{"formula": "gaseous BH2(SiH3)", "case": "name: (silyl)borane", "xc": "ωB97X-D3(BJ)", "B–H distance (center to ligand) [Å]": 1.196, "internuclear separation R(B–Si) [Å]": 2.014, "H-B-H bond angle [deg]": 117, "∠H–B–Si [deg]": 121}
{"formula": "gaseous BH3(py)", "case": "py: pyridine", "xc": "PBE0-D3(BJ)", "B-H bond distance, center to ligand [Å]": 1.215, "B-N bond distance, center to ligand [Å]": 1.596, "q_IAO of the central B [e]": -0.42, "q_Bader(B), central atom [e]": 1.84}
{"formula": "gaseous BH(NMe2)", "case": "name: (dimethylamido)hydridoboron", "xc": "ωB97X-D3(BJ)", "B–H distance (center to ligand) [Å]": 1.199, "internuclear separation R(B–N) [Å]": 1.377, "∠H–B–N [deg]": 125}